First-principles data

Formula; Case; Method; Eckart κ(T) for the highest transition state at T = 100 °C; Eckart κ(T) for the highest transition state at T = 200 °C; Eckart κ(T) for the highest transition state at T = 300 °C; Eckart κ(T) for the highest transition state at T = 400 °C
reaction of CuCl with Si2Cl6 to form Cu(SiCl3) and SiCl4 in the gas phase; -; ωB97M-V//ωB97X-D3(BJ); 1; 1; 1; 1
gas-phase reaction HfCpCl3 + cyclo[OSiH2OSiH2] → Hf(OSiH2OSiH2Cl)CpCl2; "second reactant: a molecular model of a siloxane ring of two Si; surface modeled: silica"; ωB97M-V//ωB97X-D3(BJ); 1; 1; 1; 1